Computed values

Formula; Symmetry; System; Functional; Remark; Result
A-La2O3; -; Sr–Hf defect pair (Sr(La)–Hf(La)), charge 0, on the O site with 4 La at 2.37 to 2.45 Å, atom: Hf with 6 O at 2.08 to 2.20 Å, part of the defect; HSE06 ΔSCF on r2SCAN geometries; "such values missed their lab check, which had only other elements; the frozen core may make Hf's shifts 10 to 20% too large"; core-level Hf 4f binding-energy shift (relative to Hf on La's site at charge +1) -0.14 eV
amorphous HfO2 on monolayer WS2; -; "Hf atom (bonded to 5 O at 2.00 to 2.29 Å and 1 Hf at 3.79 Å; 2.0 Å from the defect's centre; 5.5 Å into the amorphous HfO2 from the interface) at an O vacancy (charge 0; 4.2 Å into the amorphous HfO2 from the interface) in a stack"; PBEsol ΔSCF on HSE06+D3(BJ) geometries; "atoms' shifts narrowly missed their lab check; one small model of the interface; the frozen core made Hf's shifts 21% too large in test molecules"; "core-level Hf 4f binding-energy shift (relative to the mean line inside the amorphous HfO2 without the defect) -0.59 eV; initial-state part of the Hf 4f shift (relative to the mean line inside the amorphous HfO2 without the defect) -0.19 eV; final-state (screening) part of the Hf 4f shift (relative to the mean line inside the amorphous HfO2 without the defect) -0.40 eV"
a-HfO2/a-InGaZnO4 stack; -; "Hf atom (bonded to 8 O at 2.09 to 2.75 Å; 1.8 Å from the defect's centre; 1.2 Å into the amorphous HfO2 from the interface) at an O vacancy (charge +2; 1.9 Å into the amorphous HfO2 from the interface) in a stack"; PBEsol ΔSCF on HSE06 geometries; "atoms' shifts narrowly missed their lab check; one small model of the interface; includes a wider rearrangement of the stack; atoms move off their sites; the defect has rebonded away from its first site; the frozen core made Hf's shifts 21% too large in test molecules"; "core-level Hf 4f binding-energy shift (relative to the same atom without the defect) 0.59 eV; initial-state part of the Hf 4f shift (relative to the same atom without the defect) 0.66 eV; final-state (screening) part of the Hf 4f shift (relative to the same atom without the defect) -0.07 eV"
orthorhombic Hf0.5Zr0.5O2(100) film on an amorphous SiO2 substrate; -; "Hf atom (bonded to 6 O at 1.99 to 2.31 Å; 5.5 Å from the defect's centre; 1.4 Å into the orthorhombic Hf0.5Zr0.5O2 from the interface) at an O vacancy with added 2 H (charge +4; 0.4 Å into the amorphous SiO2 from the interface) in a stack"; HSE06 ΔSCF; "atoms' shifts narrowly missed their lab check; one small model of the interface; the alloy is an ordered stand-in; the passivant doesn't stay bonded at the defect; the frozen core made Hf's shifts 21% too large in test molecules"; core-level Hf 4f binding-energy shift (relative to the mean line inside the orthorhombic Hf0.5Zr0.5O2 without the defect) 0.92 eV
monolayer WSe2 capped with amorphous HfO2; -; "Hf atom (bonded to 1 H at 1.87 Å and 6 O at 2.03 to 2.51 Å; bonded to the added H; 2.7 Å into the amorphous HfO2 from the interface) at interstitial H (charge -1; 1.2 Å into the amorphous HfO2 from the interface) in a stack"; HSE06 ΔSCF on HSE06+D3(BJ) geometries; "atoms' shifts narrowly missed their lab check; one small model of the interface; the frozen core made Hf's shifts 21% too large in test molecules"; core-level Hf 4f binding-energy shift (relative to the same atom without the defect) -1.08 eV
a-HfO2/a-SiO2 stack; -; "Hf atom (bonded to 6 O at 1.92 to 2.58 Å; 2.2 Å from the defect's centre; 4.7 Å into the amorphous HfO2 from the other interface) at an O vacancy (charge +2; 5.5 Å into the amorphous HfO2 from the interface) in a stack"; HSE06 ΔSCF; "atoms' shifts narrowly missed their lab check; one small model of the interface; the frozen core made Hf's shifts 21% too large in test molecules"; core-level Hf 4f binding-energy shift (relative to the mean line inside the amorphous HfO2 without the defect) 0.24 eV
pair of Pt(111) electrodes separated by amorphous HfO2; -; "Hf atom (bonded to 5 O at 2.03 to 2.12 Å and 2 Pt at 2.95 to 3.15 Å; 4.2 Å from the defect's centre; 2.7 Å into the amorphous HfO2 from the electrode's outer plane) at H on O's site (1.9 Å into the amorphous HfO2 from the electrode's outer plane) in a stack"; LAK ΔSCF on r2SCAN geometries; "atoms' shifts narrowly missed their lab check; one small model of the interface; the stack has a lower, rebuilt form; includes a wider rearrangement of the stack; atoms move off their sites; the frozen core made Hf's shifts 21% too large in test molecules"; core-level Hf 4f binding-energy shift (relative to the same atom without the defect) 0.24 eV
monoclinic HfO2; P2_1/c; Ta–C defect pair (Ta(Hf)–C(O)), charge -1, on the O site with 4 Hf at 2.14 to 2.25 Å, atom: Hf with 6 O at 2.06 to 2.28 Å and 1 C at 2.17 Å, 2.2 Å from the defect; PBEsol ΔSCF on r2SCAN geometries; "such values missed their lab check, which had only other elements; the frozen core may make Hf's shifts 10 to 20% too large"; core-level Hf 4f binding-energy shift (relative to the perfect crystal) -0.88 eV
a-HfO2/a-In2O3 stack; -; "Hf atom (bonded to 6 O at 2.03 to 2.36 Å; 3.1 Å from the defect's centre; 0.5 Å into the amorphous HfO2 from the interface) at an O vacancy with added N (charge +4; spin moment 1 μB; 0.3 Å into the amorphous In2O3 from the interface) in a stack"; r2SCAN ΔSCF on HSE06 geometries; "atoms' shifts narrowly missed their lab check; one small model of the interface; the mean of any spin-split line; includes a wider rearrangement of the stack; atoms move off their sites; the frozen core made Hf's shifts 21% too large in test molecules"; core-level Hf 4f binding-energy shift (relative to the same atom without the defect) 0.65 eV
HfO2 on Si(001) with a nitrided SiO2 interfacial layer; -; "Hf atom (bonded to 3 O at 1.90 to 2.29 Å and 2 N at 2.05 to 2.22 Å; 0.5 Å into the amorphous SiO2 from the SiO2/HfO2 interface nearest the channel's lower face) in a stack"; PBEsol ΔSCF on HSE06 geometries; "atoms' shifts narrowly missed their lab check; one small model of the interface; a final state kept from drawing electrons into an empty level; the frozen core made Hf's shifts 21% too large in test molecules; includes this model's interface dipole"; "core-level Hf 4f binding-energy shift (relative to the mean line inside the amorphous HfO2) -0.44 eV; initial-state part of the Hf 4f shift (relative to the mean line inside the amorphous HfO2) -0.60 eV; final-state (screening) part of the Hf 4f shift (relative to the mean line inside the amorphous HfO2) 0.16 eV"
Hf0.5Zr0.5O2/SiO2 on Si(001); -; "Hf atom (bonded to 6 O at 2.02 to 2.23 Å; 5.7 Å from the defect's centre; 4.8 Å into the amorphous Hf0.5Zr0.5O2 from the SiO2/Hf0.5Zr0.5O2 interface nearest the channel's upper face) at interstitial H (charge +1; 1.4 Å into the amorphous Hf0.5Zr0.5O2 from the SiO2/Hf0.5Zr0.5O2 interface nearest the channel's lower face) in a stack"; PBEsol ΔSCF on HSE06 geometries; "atoms' shifts narrowly missed their lab check; one small model of the interface; a final state kept from drawing electrons into an empty level; the frozen core made Hf's shifts 21% too large in test molecules"; "core-level Hf 4f binding-energy shift (relative to the mean line inside the amorphous Hf0.5Zr0.5O2 without the defect) 0.21 eV; initial-state part of the Hf 4f shift (relative to the mean line inside the amorphous Hf0.5Zr0.5O2 without the defect) 0.22 eV; final-state (screening) part of the Hf 4f shift (relative to the mean line inside the amorphous Hf0.5Zr0.5O2 without the defect) -0.01 eV"
a-HfO2/a-In3GaZn2O8 stack; -; "Hf atom (bonded to 5 O at 1.93 to 2.13 Å; 2.1 Å from the defect's centre; 1.5 Å into the amorphous HfO2 from the interface) at an O vacancy (charge 0; 0.5 Å into the amorphous In3GaZn2O8 from the interface) in a stack"; PBEsol ΔSCF on HSE06 geometries; "atoms' shifts narrowly missed their lab check; one small model of the interface; the frozen core made Hf's shifts 21% too large in test molecules"; "core-level Hf 4f binding-energy shift (relative to the same atom without the defect) 0.09 eV; initial-state part of the Hf 4f shift (relative to the same atom without the defect) 0.21 eV; final-state (screening) part of the Hf 4f shift (relative to the same atom without the defect) -0.12 eV"
HfZrO4; Pc; H–La defect pair (H(i)–La(Zr)), polar orthorhombic phase, Hf and Zr in alternate (001) planes, charge 0, atom: Hf with 7 O at 2.02 to 2.29 Å, 3.8 Å from the defect; HSE06 ΔSCF on r2SCAN geometries; "such values missed their lab check, which had only other elements; the frozen core may make Hf's shifts 10 to 20% too large"; core-level Hf 4f binding-energy shift (relative to the perfect crystal) -0.15 eV
a-HfO2/a-Al2O3 stack; -; "Hf atom (bonded to 1 H at 1.98 Å and 5 O at 2.00 to 2.16 Å; bonded to the added H; 0.9 Å into the amorphous HfO2 from the interface) at interstitial H (charge -1; 2.3 Å into the amorphous HfO2 from the interface) in a stack"; PBEsol ΔSCF on HSE06 geometries; "atoms' shifts narrowly missed their lab check; one small model of the interface; the frozen core made Hf's shifts 21% too large in test molecules"; "core-level Hf 4f binding-energy shift (relative to the mean line inside the amorphous HfO2 without the defect) -0.52 eV; initial-state part of the Hf 4f shift (relative to the mean line inside the amorphous HfO2 without the defect) -0.61 eV; final-state (screening) part of the Hf 4f shift (relative to the mean line inside the amorphous HfO2 without the defect) 0.09 eV"
amorphous HfO2 on amorphous InGaZn4O7; -; "Hf atom (bonded to 6 O at 2.02 to 2.35 Å and 1 F at 2.17 Å; bonded to the added F; 2.9 Å into the amorphous HfO2 from the interface) at an O vacancy with added F (charge +1; 1.8 Å into the amorphous HfO2 from the interface) in a stack"; r2SCAN ΔSCF on HSE06 geometries; "atoms' shifts narrowly missed their lab check; one small model of the interface; the frozen core made Hf's shifts 21% too large in test molecules"; core-level Hf 4f binding-energy shift (relative to the same atom without the defect) 0.45 eV
a-HfO2/a-InGa3Zn2O8 stack; -; "Hf atom (bonded to 6 O at 2.04 to 2.22 Å; 5.2 Å from the defect's centre; at the interface) at an O vacancy with added N (charge +4; spin moment 1 μB; at the interface) in a stack"; PBEsol ΔSCF on HSE06 geometries; "atoms' shifts narrowly missed their lab check; one small model of the interface; the mean of any spin-split line; includes a wider rearrangement of the stack; atoms move off their sites; the frozen core made Hf's shifts 21% too large in test molecules"; core-level Hf 4f binding-energy shift (relative to the mean line inside the amorphous HfO2 without the defect) 0.37 eV
amorphous HfO2 on monolayer MoS2; -; "Hf atom (bonded to 5 O at 1.95 to 2.31 Å and 1 S at 2.52 Å; 2.3 Å from the defect's centre; 2.2 Å into the amorphous HfO2 from the interface) at an O vacancy (charge 0; 1.1 Å into the amorphous HfO2 from the interface) in a stack"; PBEsol ΔSCF on HSE06+D3(BJ) geometries; "atoms' shifts narrowly missed their lab check; one small model of the interface; includes a wider rearrangement of the stack; atoms move off their sites; the frozen core made Hf's shifts 21% too large in test molecules"; "core-level Hf 4f binding-energy shift (relative to the mean line inside the amorphous HfO2 without the defect) -0.75 eV; initial-state part of the Hf 4f shift (relative to the mean line inside the amorphous HfO2 without the defect) -0.60 eV; final-state (screening) part of the Hf 4f shift (relative to the mean line inside the amorphous HfO2 without the defect) -0.15 eV"
monoclinic HfO2(010) sandwiched between Mo(110) electrodes with 5.6 additional O atoms/nm²; -; "Hf atom (bonded to 7 O at 1.98 to 2.31 Å; bonded to the added O; 2.7 Å into the monoclinic HfO2(010) from the electrode's outer plane) at interstitial O (1.5 Å outside the electrode's outer plane) in a stack"; r2SCAN ΔSCF; "atoms' shifts narrowly missed their lab check; one small model of the interface; without the defect, a final state screened by an electron from the metal, up to 1 eV under the poorly screened one; the frozen core made Hf's shifts 21% too large in test molecules"; core-level Hf 4f binding-energy shift (relative to the same atom without the defect) 0.01 eV
baddeleyite (ZrO2); -; Hf–Ga defect pair (Hf(Zr)–Ga(Zr)), charge -1, atom: Hf with 7 O at 2.04 to 2.25 Å, part of the defect; HSE06 ΔSCF on r2SCAN geometries; "such values missed their lab check, which had only other elements; the frozen core may make Hf's shifts 10 to 20% too large"; core-level Hf 4f binding-energy shift (relative to Hf on Zr's site at charge 0) -0.27 eV
HfO2 on GaN(0001); -; "Hf atom (bonded to 4 O at 2.04 to 2.15 Å and 2 N at 2.37 to 2.41 Å; 3.1 Å from the defect's centre; 0.9 Å into the amorphous HfO2 from the interface at the N face (000-1) of GaN) at an N dangling bond (backed by three Ga) (charge 0; spin moment 1 μB; 1.2 Å into the GaN from the interface at the N face (000-1) of GaN) in a stack"; r2SCAN ΔSCF on HSE06 geometries; "atoms' shifts narrowly missed their lab check; one small model of the interface; the mean of any spin-split line; the frozen core made Hf's shifts 21% too large in test molecules"; core-level Hf 4f binding-energy shift (relative to the mean line inside the amorphous HfO2 without the defect) 0.13 eV